Simulation summary

Q: What does GGA-PBEsol give for Mn substituting for Ge in Cu2GeS3 in Imm2, No. 44 (1-in-5 replacement)?
A: The density of states N(E) averaged over approximately EF ± 0.4 eV is 0.238 states/eV per atom, the spin polarization near the Fermi level is 34.34 %, the net spin magnetic moment per cell is 3.195 Bohr magnetons and the largest local spin magnetic moment μ_spin is 3.213 Bohr magnetons.